Task: estimate the WC result for BaInAs (I41md).
Answer: mean density of states in a window of roughly ±0.2 eV centred on E_F 0.366 states/eV per atom

Task: estimate the rSCAN result for SnSb (P-6m2).
Answer: mean density of states in a window of roughly ±0.2 eV centred on E_F 0.501 states/eV per atom

Q: What does DFT-PBEsol give for Fe2PtNi (Pmmm)?
A: The mean density of states in a window of roughly ±0.2 eV centred on E_F is 0.630 states/eV per atom, the mean Fermi velocity ⟨v_F⟩ is 4.047 10⁵ m/s, the spin polarization near the Fermi level is -42.17 % and the highest spin magnetic moment among all atomic sites is 2.689 μB.

Task: estimate the DFT-PBE result for HfPd5 (F-43m) (at 10 GPa).
Answer: mean density of states in a window of roughly ±0.2 eV centred on E_F 0.661 states/eV per atom

Q: What does DFT-PBEsol give for WCr7 (P2/m)?
A: The mean density of states in a window of roughly ±0.2 eV centred on E_F is 0.719 states/eV per atom.

Task: estimate the PBE+D3(BJ) result for TaNbO2S2 (Cm) (biaxially strained by +2.4% in the (100) plane, cell otherwise fixed).
Answer: mean density of states in a window of roughly ±0.2 eV centred on E_F 0.425 states/eV per atom, strain energy per atom 20.16 meV/atom and mean in-plane stress σ_∥ (positive = tensile) 8.287 GPa

Task: estimate the DFT-PBE result for a 2D slab of Sr2CoO2I2.
Answer: mean density of states in a window of roughly ±0.2 eV centred on E_F 0.318 states/eV per atom, spin polarization near the Fermi level -77.39 % and highest spin magnetic moment among all atomic sites 2.326 μB

Task: estimate the PBE+D3(BJ) result for TaWSe2Te2 (P3m1).
Answer: mean density of states in a window of roughly ±0.2 eV centred on E_F 0.544 states/eV per atom

Q: What does DFT (LDA) give for Zr2Rh4AlSb (R-3m)?
A: The mean density of states in a window of roughly ±0.2 eV centred on E_F is 0.422 states/eV per atom.

Q: What does DFT-PBEsol give for W4ZrN5 (I4/m) (at 3 gigapascals)?
A: The mean density of states in a window of roughly ±0.2 eV centred on E_F is 0.350 states/eV per atom.

Task: estimate the DFT-PBE result for L12 TiPd3 (Pm-3m) (remark: doubtful).
Answer: mean density of states in a window of roughly ±0.2 eV centred on E_F 0.369 states/eV per atom and mean Fermi velocity ⟨v_F⟩ 2.374 10⁵ m/s

Task: estimate the SCAN result for Hf2ZrC2N (P3m1) (-1.2% (0001) biaxial strain).
Answer: mean density of states in a window of roughly ±0.2 eV centred on E_F 0.157 states/eV per atom

Q: What does AM05 give for antiperovskite Co3GaN?
A: The mean density of states in a window of roughly ±0.2 eV centred on E_F is 0.775 states/eV per atom, the spin polarization near the Fermi level is -18.39 % and the highest spin magnetic moment among all atomic sites is 0.716 μB.

Task: estimate the DFT (LDA) result for B2 ScRu (Pm-3m) (+3% (111) biaxial strain).
Answer: mean density of states in a window of roughly ±0.2 eV centred on E_F 0.928 states/eV per atom, mean Fermi velocity ⟨v_F⟩ 4.999 10⁵ m/s, strain energy per atom 19.59 meV/atom and mean in-plane stress σ_∥ (positive = tensile) 6.347 GPa

Task: estimate the DFT (LDA) result for Pd5TlSe (P4/mmm).
Answer: mean density of states in a window of roughly ±0.2 eV centred on E_F 0.451 states/eV per atom

Q: What does DFT-PBEsol give for PdInSn2 (P-3m1) (biaxially strained by +2.4% in the (10-10) plane, cell otherwise fixed)?
A: The mean density of states in a window of roughly ±0.2 eV centred on E_F is 0.418 states/eV per atom, the mean Fermi velocity ⟨v_F⟩ is 7.290 10⁵ m/s, the strain energy per atom is 10.83 meV/atom and the mean in-plane stress σ_∥ (positive = tensile) is 3.230 GPa.